DFT results

HSE06 + transition-state theory with r2SCAN prefactors gives interstitial H in amorphous InGaZnO4 of low density (5.53 g/cm³) (mean over samples) (remark: a learned potential made the glass; the activation energy is too high, to judge by measurements) a log10 of the defect's diffusivity in cm²/s (at 100 °C, Fermi level at the conduction band minimum, with trapping at charge -1) of -18.6.

optB88-vdW//rev-vdW-DF2 predicts that the reaction CH3OH* → CH3O* + H* on Ru(10-15) precovered with 0.6 cymene per nm² (1.69 nm² cell, cymene: p-cymene) (remark: the same calculation in rev-vdW-DF2 missed its lab check on clean surfaces' barriers; the search may have missed a lower arrangement of the layer; the clean surface's cell may differ in width) has an energy of the transition state less that on the clean surface, both relative to the gas of 0.11 eV.

PBE0-D3(BJ)//ωB97X-D3(BJ) predicts that the gas-phase dissociative electron attachment e⁻ + PtMe3(NH2) → PtMe2(NH2)⁻ + CH3 (remark: not checked against measurements) has a thermochemical threshold energy at 0 K of 0.02 eV.

PBEsol predicts that W at the Cu/β-Si3N4 coincidence phase boundary, (111) plane of Cu against (0001) plane of β-Si3N4 (one solute atom per 0.50 nm², with Si3N4 strained -0.3% and -0.3% to fit a 9:1 surface-cell match at 0° rotation) (remark: the same calculation in r2SCAN missed its lab check; an idealized interface, with no sites tried inside the Si3N4; the fracture surfaces are metastable; the conductor would break within itself first; holds only for this coverage, as the guest rebuilds the face; includes a transfer of charge that parted faces wouldn't have) has a Rice-Wang change in the work of separation per solute atom (negative if embrittling) (solute on the Si3N4 fracture surface) of -0.43 eV.

LAK on r2SCAN geometries gives an In atom (bonded to 5 O at 2.09 to 2.21 Å) in amorphous mixed oxide of indium, gallium and zinc in the atomic proportions 3:2:1 (pristine structure from quench run 4) (remark: such values missed their lab check, which had only other elements; a learned potential made the glass) a quadrupole coupling C_Q of ¹¹⁵In of 237 MHz.

r2SCAN (VASP) predicts that Ca_B at the (111) CTB in boron phosphide (BP) (F-43m) (rotation twin, q = -1, ΔE = E(defect at twin) − E(defect in bulk on the polar fault's lower-energy side)) (remark: not checked against measurements; uncertain by about 0.005 eV from the potential step across the fault) has a site energy (1.0 Å from the fault's middle towards the anion face, in hexagonal stacking) of -0.028 eV, a site energy (1.6 Å from the fault's middle towards the cation face, in cubic stacking) of -0.475 eV, a site energy (3.6 Å from the fault's middle towards the anion face, in cubic stacking) of 0.216 eV, a site energy (4.3 Å from the fault's middle towards the cation face, in cubic stacking) of 0.018 eV and a site energy (6.9 Å from the fault's middle towards the cation face, in cubic stacking) of -0.018 eV.

dielectric-dependent range-separated hybrid r2SCAN predicts that Nb on Mo's site beside C on S's site in free-standing monolayer 2H-MoS2 (remark: a charge is only barely stable; such values missed their lab check) has a transition level above valence band (-1/-2) of 2.74 eV, a transition level below conduction band (-1/-2) of 0.01 eV and a transition level relative to the vacuum level (-1/-2) of -3.92 eV.

HSE06 gives a Be_Hf center in hafnon (hafnium orthosilicate) (atoms exchanged with reservoirs of the pure elements) (remark: a hybrid suits this metal reservoir poorly; not checked against measurements) a formation energy with Fermi level in mid gap of 6.67 eV, a most stable charge with Fermi level in mid gap of -2 e, a formation energy with Fermi level at valence band top (charge +3) of 8.34 eV, a formation energy with Fermi level at valence band top (charge +2) of 8.56 eV, a formation energy with Fermi level at valence band top (charge 0) of 10.79 eV and a formation energy with Fermi level at valence band top (charge -2) of 13.92 eV.

r2SCAN on HSE06 geometries predicts that Co on C's site in C (Fd-3m) (charge -1, spin 1, about C3v symmetry) has a net spin on all the C atoms of 0.85 electrons and a net spin on all the Co atoms of 1.15 electrons.

HSE06 predicts that an O vacancy in amorphous In-Si-Zn oxide (In:Si:Zn = 3:1:2) (23 sampled sites that can trap electrons, Fermi level at the conduction band minimum) (remark: a learned potential made the glass; not checked against measurements) has a share of sites whose stable charge is +2 of 57 % and a share of sites whose stable charge is 0 of 43 %.

r2SCAN predicts that antimony impurity atoms dissolved in pentatitanium trisilicide (Ti5Si3) (P6_3/mcm) (rich limits from the elemental reference phases or the onset of spontaneous vacancy formation, neglecting secondary compound phases) (remark: this method missed its lab check; this route is in doubt) has an equilibrium activation energy of diffusion by Ti vacancies, from its most stable site (Ti-rich) of 8.95 eV and an equilibrium activation energy of diffusion by Ti vacancies, from its most stable site (Si-rich) of 4.51 eV.

HSE06 on r2SCAN geometries predicts that an O atom (bonded to 4 In; 3.48 Å from the defect) (the higher in coupling of 2 such) at an O vacancy (charge +2; the missing O was bonded to 3 In; nearest metals In at 2.2 Å, In at 2.3 Å, In at 2.4 Å, In at 3.1 Å and In at 3.2 Å) in amorphous In2O3 (remark: such values missed their lab check; a learned potential made the glass; the sign means little, as η is near 1) has a quadrupole coupling C_Q of ¹⁷O of 2.59 MHz.